Computed values

Formula  Space group  System  Method  Result  experimental value
Pb2CuB2O6  C2/m  -  r²SCAN+rVV10  largest atomic magnetic moment 0.63 Bohr magnetons; saturation magnetisation μ_0M_s 0.00 T; FM stabilisation energy against the most favourable competing order -63 meV per magnetic atom  -
RuMnO4  Cmmm  -  r2SCAN  E_form -1.6 eV/atom  -
Fe3LiK2Se4  C2/m  -  r2SCAN  cell volume per atom 22 Å³/atom  -
AlGaAu  F-43m  -  r2SCAN  cell volume per atom 18 Å³/atom  -
LuB3C  Cmmm  -  r2SCAN  E_form -0.4 eV/atom  -
AgLiO2  Imm2  -  HSE06  calculated band gap Eg 2.0 eV  -
PbYNa  F-43m  -  r2SCAN  crystallographic density Dx 5.45 g/cc; cohesion energy 3.05 eV/atom  -
AuBeCsS2  Cccm  -  HSEsol  cell volume per atom 24 Å³/atom  -
orpiment (As2S3)  P21/c  -  r2SCAN  net spin moment 0.0 μ_B/atom  -
EuSiO3  Pm-3m  -  r2SCAN  net spin moment 1.4 μ_B/atom  -
NiCoH2  R-3m  double counting: fixed, kelvin: 600  PBEsol+DMFT at 600 K with a fixed double counting, paramagnetic  charge gap of the paramagnetic DMFT solution 0.0 eV; ratio of the DMFT effective mass to the band mass 1.9; electronic specific heat coefficient γ per formula unit from dynamical mean-field theory 16.7 mJ/(mol K²); largest long-time local moment (z component, paramagnetic DMFT) 0.6 Bohr magnetons; max. local √⟨m_z²⟩ (DMFT) 1.51 Bohr magnetons  -
Au4Mg5Sc  R-3m  -  r2SCAN  crystallographic density Dx 8.55 g/cc; decomposition energy (negative if stable) 21 meV/atom; cohesion energy 3.23 eV/atom; DOS at the Fermi level 0.37 per eV per atom  -
AlEu2F7  C2/m  -  PBE  cell volume per atom 16 Å³/atom  -
MnO2  Pa-3  -  r2SCAN  E_form -1.8 eV/atom  MnO2 (phase not stated): formation enthalpy -124.5 kcal/mol (298 K, crystalline)
RhPb2CsO6  P-31m  -  r²SCAN+rVV10  crystallographic density Dx 6.24 g/cc; cohesion energy 4.21 eV/atom  -
MnSiF6  P63/m  transition: Néel  r²SCAN+U fit to orders, mean field  mean-field T_N from exchange constants fitted to magnetic orderings 2 K  -